DFT results

Formula  Symmetry  Case  Method  Remark  Result
Al1 Pt1  No. 198  unsupported 1.22-nm-thick nanosheet with (100) faces, made, 10-atomic-layer slab, both surfaces Al/Pt-terminated and cut 0.92 Å above the next Al/Pt layer, ordered H adlayer on the top surface at 4.2 atoms/nm²  RPBE on rescaled r²SCAN geometries  this method missed its lab check on elements' work functions  (Φ<sub>top</sub> + Φ<sub>bottom</sub>)/2 4.56 eV
Br-covered Pd(111) at a coverage of 3.8 Br atoms/nm², starting from the clean surface  -  surface area of 0.79 nm² per cell  rev-vdW-DF2//r²SCAN+rVV10  its electronic state is in doubt; r2SCAN+rVV10 missed its lab check on level shifts; r2SCAN+rVV10's magnetism here may be an artefact  work function 5.33 eV; ΔΦ relative to the unmodified surface -0.18 eV
Al3 Os2  No. 139  unsupported 0.22-nm-thick nanosheet with (110) faces, made, 1 monolayer  RPBE on rescaled r²SCAN geometries  this method missed its lab check on elements' work functions  work function 4.73 eV
a rearranged form of bare C54-TiSi2(001), after adsorbing 23.0 F per nm²  -  1.57 nm² cell  r²SCAN+rVV10  a rebuilt layer, which a real surface needn't reach; r2SCAN+rVV10's magnetism here may be an artefact  work function 5.68 eV; ΔΦ relative to the unmodified surface 1.18 eV
H-covered Ir(111) at a coverage of 11.8 H atoms/nm², starting from the clean surface  -  surface area of 0.76 nm² per cell  rev-vdW-DF2//r²SCAN+rVV10  r2SCAN+rVV10 missed its lab check on level shifts  work function 5.59 eV; ΔΦ relative to the unmodified surface -0.18 eV
C1 Ta1  No. 225  unsupported 0.63-nm-thick nanosheet with (110) faces, made, 4-layer slab  RPBE on rescaled r²SCAN geometries  this method missed its lab check on elements' work functions  work function 4.03 eV
Cl-covered Au(111) at a coverage of 20.6 Cl atoms/nm², starting from the clean surface  -  surface area of 0.87 nm² per cell  r²SCAN+rVV10  a lower structure may exist; a rebuilt layer, which a real surface needn't reach; this method missed its lab check on level shifts  work function 6.87 eV; ΔΦ relative to the unmodified surface 1.60 eV
Al1 Os1  No. 221  unsupported 0.85-nm-thick nanosheet with (110) faces, made, 4-layer slab  r2SCAN meta-GGA  this method missed its lab check on elements' work functions  work function 4.88 eV
adlayer of acac on Al/Cu-terminated η2-CuAl(001) (axes b < c < a)  -  1.23 nm² cell, acac: acetylacetonate  rev-vdW-DF2  the surface itself rearranges; at best metastable in rev-vdW-DF2; the program warned about an electronic state; may be far too high, as forms that rebuild the surface were set aside  work function at a coverage of 4.9 per nm² 3.19 eV; mean Bader partial charge summed over each adsorbate, at 4.9 adsorbates per square nanometer -1.17 e
H-covered Rh(100) at a coverage of 13.9 H atoms/nm², starting from the clean surface  -  surface area of 1.15 nm² per cell  RPBE//r²SCAN+rVV10  r2SCAN+rVV10 missed its lab check on level shifts; r2SCAN+rVV10's magnetism here may be an artefact  work function 5.53 eV; ΔΦ relative to the unmodified surface 0.60 eV
Al3 Hf1  No. 139  unsupported 1.11-nm-thick nanosheet with (001) faces, made, Al3Ti-type (D022), 5 atomic planes, Al-terminated top and bottom  r2SCAN meta-GGA  this method missed its lab check on elements' work functions  work function 4.29 eV
initially bare Ag(111), after adsorbing 6.9 F per nm²  -  0.86 nm² cell  r²SCAN+rVV10  this method missed its lab check on level shifts  work function 7.02 eV; ΔΦ relative to the unmodified surface 2.52 eV
Al2 Cu1  No. 140  unsupported 1.1-nm-thick nanosheet with (100) faces, made, atomic layers: 11, termination: Al on both faces, as-cut spacing to next Al layer: 1.09 Å, adsorbate: ordered O on top face, coverage: 3.5 atoms/nm²  r2SCAN meta-GGA  this method missed its lab check on elements' work functions; partly reconstructed from the ideal cut  (Φ<sub>top</sub> + Φ<sub>bottom</sub>)/2 4.46 eV
VSi2  P6222  free-standing 0.95 nm diameter [0001] nanowire, 36 atoms per repeat, as V12Si24  r2SCAN meta-GGA  this method missed its lab check on elements' work functions; magnetic here, unlike the bulk, perhaps spuriously  work function 4.41 eV
W(110) with 3.5 F atoms per nm² coadsorbed with a pre-existing (2×1) half monolayer of O in three-fold hollow sites  -  surface area of 1.13 nm² per cell  rev-vdW-DF2//r²SCAN+rVV10  r2SCAN+rVV10 missed its lab check on level shifts  work function 5.62 eV; ΔΦ relative to the unmodified surface 0.35 eV
initially clean NiSi(010) (Pnma setting, b the shortest axis) after adsorption of 21.3 F/nm²  -  surface area of 1.13 nm² per cell  rev-vdW-DF2//r²SCAN+rVV10  a rebuilt layer, which a real surface needn't reach; the starting surface has a lower form  work function 5.78 eV; ΔΦ relative to the unmodified surface 0.91 eV
Cl-covered ZrN(100) at a coverage of 19.1 Cl atoms/nm², starting from the clean surface  -  surface area of 0.84 nm² per cell  r²SCAN+rVV10  a rebuilt layer, which a real surface needn't reach; its electronic state is in doubt; the slab may be too thin  work function 4.42 eV; ΔΦ relative to the unmodified surface 2.14 eV
Al1 Sc1  No. 221  free-standing [100] NW (diameter 0.47 nm), Al<sub>2</sub>Sc per period, 3 atoms in total  RPBE on rescaled r²SCAN geometries  this method missed its lab check on elements' work functions; the relaxation wasn't fully converged  work function 3.37 eV
NbAs  I41md  free-standing 0.69 nm thick (100) film, 4 atomic layers, with 2.4 N atoms/nm² adsorbed in an ordered layer on the top face  RPBE on rescaled r²SCAN geometries  this method missed its lab check on elements' work functions  (Φ<sub>top</sub> + Φ<sub>bottom</sub>)/2 4.59 eV
Mo2 N1  No. 141  unsupported 0.21-nm-thick nanosheet with (100) faces, made, 1 monolayer  PBEsol on rescaled r²SCAN geometries  this method missed its lab check on elements' work functions  work function 4.91 eV
CoSi<sub>2</sub>(111) with Si–Co–Si trilayer termination and 8.2 O atoms nm⁻² adsorbed on the initially clean surface  -  surface area of 1.10 nm² per cell  RPBE//r²SCAN+rVV10  a rebuilt layer, which a real surface needn't reach  work function 5.18 eV; ΔΦ relative to the unmodified surface 0.13 eV
I-covered Ru(10-10) at a coverage of 13.1 I atoms/nm², starting from the clean surface  -  surface area of 0.92 nm² per cell  RPBE//r²SCAN+rVV10  a rebuilt layer, which a real surface needn't reach; its electronic state is in doubt; r2SCAN+rVV10 missed its lab check on level shifts; r2SCAN+rVV10's magnetism here may be an artefact  work function 5.50 eV; ΔΦ relative to the unmodified surface 0.93 eV
PtAl2  Fm-3m  free-standing 2.92 nm thick (110) film, 14 atomic layers  r2SCAN meta-GGA  this method missed its lab check on elements' work functions  work function 4.59 eV
Mo3Si  Pm-3n  free-standing 0.43 nm diameter [110] nanowire, 7 atoms per repeat, as Mo5Si2  RPBE on rescaled r²SCAN geometries  this method missed its lab check on elements' work functions; counted from a Fermi level inside its gap  work function 3.67 eV
Si2 Ta1  No. 180  unsupported 0.37-nm-thick nanosheet with (10-10) faces, made, 5-atomic-layer slab with two Si-terminated surfaces, each cleaved 0.66 Å above the underlying Si layer  r2SCAN meta-GGA  this method missed its lab check on elements' work functions  work function 4.50 eV
Ni2Si  Pnma  free-standing 0.81 nm diameter [010] nanowire, 18 atoms per repeat, as Ni12Si6  PBEsol on rescaled r²SCAN geometries  this method missed its lab check on elements' work functions; partly reconstructed from the ideal cut  work function 4.62 eV
Co1 Si1  No. 198  unsupported 0.62-nm-thick nanosheet with (110) faces, made, Si-terminated 12-layer film, both faces cut 0.58 Å above the next Co/Si layer, one-sided ordered O adsorption of 3.7 atoms/nm² on the top  PBEsol on rescaled r²SCAN geometries  this method missed its lab check on elements' work functions  (Φ<sub>top</sub> + Φ<sub>bottom</sub>)/2 5.48 eV
Nb1 P1  No. 109  unsupported 0.66-nm-thick nanosheet with (112) faces, made, non-symmetric slab, 6 layers of atoms, niobium-terminated upper face decorated with ordered oxygen adatoms at an areal density of 3.4 nm⁻²  RPBE on rescaled r²SCAN geometries  this method missed its lab check on elements' work functions  (Φ<sub>top</sub> + Φ<sub>bottom</sub>)/2 4.47 eV
Hf1 N1  No. 225  unsupported 0.64-nm-thick nanosheet with (110) faces, made, 4-layer slab  PBEsol on rescaled r²SCAN geometries  this method missed its lab check on elements' work functions  work function 3.58 eV
initially bare Al(100), after adsorbing 9.4 Br per nm²  -  1.27 nm² cell  RPBE//r²SCAN+rVV10  a rebuilt layer, which a real surface needn't reach; r2SCAN+rVV10 missed its lab check on level shifts  work function 5.25 eV; ΔΦ relative to the unmodified surface 1.01 eV
P1 Ta1  No. 109  unsupported 0.57-nm-thick nanosheet with (001) faces, made, non-symmetric slab, 4 layers of atoms, tantalum-terminated upper face decorated with ordered chlorine adatoms at an areal density of 9 nm⁻²  PBEsol on rescaled r²SCAN geometries  this method missed its lab check on elements' work functions  (Φ<sub>top</sub> + Φ<sub>bottom</sub>)/2 5.15 eV
Si1 Ta2  No. 140  unsupported 0.41-nm-thick nanosheet with (100) faces, made, atomic layers: 4, termination: Si on both faces  PBEsol on rescaled r²SCAN geometries  this method missed its lab check on elements' work functions  work function 4.70 eV